DFT results

Formula; Space group; Method; Result
B2 Fe5 Mn1 Sc2; P4/mbm, #127; r2SCAN; "absolute value of the nuclear quadrupole coupling constant of manganese 16.8 MHz; highest pure quadrupole resonance frequency of manganese 5.04 MHz; Vzz(B) -0.29 ×10²¹ V/m²; boron electric field gradient (EFG) asymmetry parameter 0.43; absolute value of the nuclear quadrupole coupling constant of boron 0.282 MHz; highest pure quadrupole resonance frequency of boron 0.145 MHz"
Al1 Cu4 Ga1 Sc1 Ti1; P4/mmm, #123; r2SCAN; "absolute value of the nuclear quadrupole coupling constant of titanium 6.48 MHz; highest pure quadrupole resonance frequency of titanium 1.39 MHz; Vzz(Cu) 0.30 ×10²¹ V/m²; copper electric field gradient (EFG) asymmetry parameter 0.39; absolute value of the nuclear quadrupole coupling constant of copper 1.57 MHz; highest pure quadrupole resonance frequency of copper 0.805 MHz"